DFT results

compound; symmetry; system; functional; result
PdIr2Y3; Cmmm; neutral Ir-site vacancy, 24-atom cell; r²SCAN+SOC; density of states N(E) averaged over approximately E_F ± 0.4 eV 0.466 states/eV per atom
A15 V3Ir; Pm-3n; Pt substituting for Ir, 25% Pt; M06-SX; density of states N(E) averaged over approximately E_F ± 0.4 eV 0.468 states/eV per atom
Ba3Zn2Sn2; C2/m; -; HSEsol; density of states N(E) averaged over approximately E_F ± 0.4 eV 0.468 states/eV per atom
BiAu2In; Pmma; -; BEEF-vdW; density of states N(E) averaged over approximately E_F ± 0.4 eV 0.430 states/eV per atom
Ti5Si; R32; neutral N interstitial defect, 24-atom cell; rev-vdW-DF2; density of states N(E) averaged over approximately E_F ± 0.4 eV 1.040 states/eV per atom
ordered La4SbSe0.5S2.5; Fmmm; -; N12; density of states N(E) averaged over approximately E_F ± 0.4 eV 0.830 states/eV per atom
AlGa4Au3Y2; C222; Zr replacing Y, 1 in 6; PBEsol; density of states N(E) averaged over approximately E_F ± 0.4 eV 0.365 states/eV per atom
V2Nb2CN3; P3m1; neutral N self-interstitial, 32-atom cell; MGGAC; density of states N(E) averaged over approximately E_F ± 0.4 eV 0.353 states/eV per atom
In2Y4O; P21/m; -; MS-B86bl; density of states N(E) averaged over approximately E_F ± 0.4 eV 0.609 states/eV per atom
LaVN2; P31; O substituting for N, 1 in 18; r²SCAN; density of states N(E) averaged over approximately E_F ± 0.4 eV 0.613 states/eV per atom
Ni2Pd3CoFe2; R3m; Li replacing Ni (next to 3 Fe, 6 Ni and 3 Pd), 25% Li; PBEsol; "density of states N(E) averaged over approximately E_F ± 0.4 eV 1.005 states/eV per atom; spin polarization around the Fermi energy -52.08 %; total spin magnetic moment of the cell 18.04 μB; maximum spin magnetic moment on a single atom 2.819 μB"
Pt5GaP; P4/mmm; neutral Pt interstitial, 28-atom cell; PBEsol; density of states N(E) averaged over approximately E_F ± 0.4 eV 0.341 states/eV per atom
titanium disilicide; C2/c; Mn replacing Ti, 1 in 10; HSE06; "density of states N(E) averaged over approximately E_F ± 0.4 eV 0.211 states/eV per atom; spin polarization around the Fermi energy -0.06 %; total spin magnetic moment of the cell 3.848 μB; maximum spin magnetic moment on a single atom 3.613 μB"
Sn4Ni3; P-1; -; optB88-vdW; density of states N(E) averaged over approximately E_F ± 0.4 eV 0.449 states/eV per atom
ZrMn2CSi; Cmcm; Fe replacing Mn, 1 in 12; LDA; "density of states N(E) averaged over approximately E_F ± 0.4 eV 0.688 states/eV per atom; spin polarization around the Fermi energy -6.46 %; total spin magnetic moment of the cell 11.3 μB; maximum spin magnetic moment on a single atom 1.239 μB"
ScHfZr2N4; P2/m; neutral Hf-on-Sc antisite, 32-atom cell; r²SCAN+SOC; density of states N(E) averaged over approximately E_F ± 0.4 eV 0.279 states/eV per atom